Calculated properties

| Formula | Symmetry | System | Theory | Remark | Result |
|---|---|---|---|---|---|
| orthorhombic FePtPd3Cu3 | Pmm2 | - | SevenNet-0 (machine-learned potential) | - | frequency of the lowest Γ-point optical mode (negative values denote imaginary frequencies) 75.47 cm⁻¹ |
| rhombohedral TiZrCN | R3m | -2.4% uniaxial deformation along [1-100] | r2SCAN meta-GGA | - | cell volume per atom 11 Å3/atom |
| InGaTe2 | P3m1 | - | rev-vdW-DF2 | - | modulus of rigidity (Hill average) 13.88 GPa; E_VRH 34.59 GPa; stiffness matrix element C11 55.43 GPa; stiffness matrix element C12 16.83 GPa; stiffness matrix element C13 11.21 GPa; stiffness matrix element C33 28.01 GPa |
| tetragonal ZrIr2Pt | P4/mmm | - | PET-OMAD-S (machine-learned potential) | - | modulus of rigidity (Hill average) 150.9 GPa; E_VRH 379.1 GPa; stiffness matrix element C11 416.6 GPa; stiffness matrix element C12 180.7 GPa; stiffness matrix element C13 184.2 GPa; stiffness matrix element C33 405.7 GPa |
| rhombohedral LiOsCl6 | R-3m | pressurized to 1 GPa | r2SCAN meta-GGA | - | unit-cell parameter a 6.543 Å; unit-cell edge length c 17.91 Å; D_calc 3.075 g cm⁻³; mean nearest-neighbor separation 2.469 Å; mean distance between the Cl site and its first-shell neighbors 2.299 Å |
| tetragonal InAl3P4 | P-4m2 | - | r2SCAN meta-GGA | - | heat of formation -0.6 eV/atom |
| cubic barium zirconate | - | - | DFT-LDA | - | effective mass of electrons 0.49 m₀ |
| cubic AgPd2Zn | Fm-3m | Fm-3m starting geometry | RPA@r2SCAN | - | heat of formation -0.3 eV/atom |
| trigonal SnSiTe3 | P-31m | (0001)-plane biaxial strain: -1.5% | HSE06 hybrid DFT | - | density of states within about 0.2 eV of the Fermi energy 0.302 states/eV per atom |
| monoclinic Ta3NbO10 | Cm | pressurized to 8 GPa | DD-PBE0 | doubtful: the cell's symmetry or starting geometry may have kept it from a lower structure | computed E_g (direct) 4.234 eV |
| tetragonal Hf2OsPdP2 | P-4m2 | - | r2SCAN meta-GGA | - | modulus of rigidity (Hill average) 53.66 GPa; E_VRH 145.8 GPa; stiffness matrix element C11 263.0 GPa; stiffness matrix element C12 114.4 GPa; stiffness matrix element C13 145.3 GPa |
| tetragonal Ge2SiN4 | I-42d | +2% strain along [001], no Poisson relaxation | r2SCAN meta-GGA | doubtful: two programs disagree under PBEsol | strain energy per atom 4.347 meV per atom |